compound & space group & system & theory & remark & calculated VBM–CBM gap [eV] \\
\hline
TiPt2 & Immm & - & hybrid DFT (HSE06) & - & 0.0 \\
Rb3RhF6 & P-3m1 & - & MN15 & - & 7.1 \\
Hf3TaRh2(110) & P4/mmm & 6.9 Å film & hybrid DFT (HSE06) & - & 0.0 \\
RbSr2TaO5(010) & Immm & 6.2 Å film & hybrid DFT (HSE06) & - & 3.3 \\
ordered WAl0.5In0.5O4 & Pmmm & - & DFT (r2SCAN) & - & 0.0 \\
ZnSnSbBi(11-20) & R3m & 9.1 Å film & DFT (r2SCAN) & doubtful: the gap is so narrow that the bands may be crossed or inverted & 0.0 \\
Ta8Nb & I4/mmm & (110) surface, 20.9 Å film & DFT (PBEsol) & - & 0.0 \\
Nb2Ru6B(111) & Fm-3m & 13.6 Å film & HSE12 & - & 0.0 \\
BaPd8P2(001) & C2/m & 15.0 Å film & hybrid DFT (HSE06) & - & 0.0 \\
SrMg2AuGa & I4mm & - & hybrid DFT (HSE06) & - & 0.0 \\
IrCuZnGa & - & (100) film, about 10 Å thick, with Au for the outermost Cu & HSEsol & - & 0.0 \\
TiCu2(10-10) & P63/mmc & 12.5 Å film & hybrid DFT (HSE06) & - & 0.0 \\
Sr2Ag2ZrSe3S2 & C2/m & - & r2SCAN+rVV10 & - & 0.3 \\
Ca2AuGe2 & C2/m & - & r2SCAN+SOC & - & 0.0 \\
ScTi4In5(110) & P4/mmm & 8.5 Å film & HSE03 & - & 0.0 \\
Co2PtNi2 & I4/mmm & - & DFT (PBEsol) & - & 0.0 \\
Ti6GaC & R-3 & - & HISS & - & 0.0 \\
Ca3Mg2In2 & - & slab cut parallel to the (001) plane, about 10 Å thick (on the ordered crystal's own axes) & hybrid DFT (HSE06) & - & 0.0 \\
ZrReSe4 & C2/m & sheet, 1 layer & DFT (LDA) & - & 0.0 \\
Y2Ge3N4O3(100) & P-421m & 7.8 Å film & HSEsol & - & 2.0 \\
Cr3N2 & - & slab cut parallel to the (0001) plane, about 7 Å thick, with C for the outermost N & hybrid DFT (HSE06) & - & 0.0 \\
Mg3Y2Au4(10-10) & P-3m1 & 4.1 Å film & hybrid DFT (HSE06) & - & 0.0 \\
FeRh5Ga4(110) & P4/mmm & 4.2 Å film & HSEsol & - & 0.0 \\
NbAu4Ag & P4/mmm & (110) surface, 8.1 Å film & MS-PBEl & - & 0.0 \\